Formula; Case; Functional; Bader charge of Zr (one atom 1.5 Å from the defect's centre) [e]; Bader charge of O (one atom 2.2 Å from the defect's centre) [e]; Bader charge of Zr (mean over 2 atoms 2.9 Å from the defect's centre) [e]; Bader charge of O (one atom 3.1 Å from the defect's centre) [e]; Bader charge of Zr (one atom 3.1 Å from the defect's centre) [e]; Bader charge of Zr (one atom 3.3 Å from the defect's centre) [e]
baddeleyite (zirconia); Cl(O)–N(O) pair, 0 charge state, on two oxygen sites, the first with 3 zirconium neighbors at 2.05–2.16 Å, the second with 4 at 2.15–2.27 Å; r2SCAN; 2.54; -1.35; 2.62; -1.30; 2.61; 2.60